Simulation summary

Formula, Case, Theory, Calculated energy band gap [eV]
BN, "(10-10) film, about 9 Å thick, with Al for the outermost B", WC, 0.00